| Formula | System | Method | Remark | Result |
|---|---|---|---|---|
| a free-standing (100) film of 8 cation layers cut from tetragonal (P42/nmc) HfO2 | indexed on a 3.6 × 3.6 × 5.2 Å cell, bare | r²SCAN+rVV10 | not checked against measurements | ΔE_bulk of the parent phase relative to the m-phase (P21/c) 127.8 meV per cation |
| gaseous NHiPr | name: isopropylaminyl radical | PBE0-D3(BJ)//ωB97X-D3(BJ) | not checked against measurements | vertical IP 9.87 eV; adiabatic ionization energy (rearranged cation) 4.84 eV; electron affinity (vertical) 0.43 eV; anion vertical detachment energy 0.63 eV |
| dissociation of adsorbed BF2 into adsorbed BF and F on B-precovered Mo(321) (23.4 B atoms per nm²) | 1.11 nm² cell | optB88-vdW//rev-vdW-DF2 | not checked against measurements; the surface itself rearranges; the layer rearranges into a lower form than its reference; the layer has a lower arrangement that the search missed | reaction energy E_rxn, non-interacting separate adsorbates 0.07 eV |
| free-standing α-Al2O3(01-12) slab (corundum, R-3c) with 8 cation layers | indexed on a 4.8 × 4.8 × 13.0 Å cell, in-plane lattice relaxed, with areas as cut, bare | one-shot HSE06 on r²SCAN+rVV10 orbitals and geometries | not checked against measurements; the k-mesh can miss a band edge | E_vac − E_CBM(bulk) averaged over both faces -0.05 eV |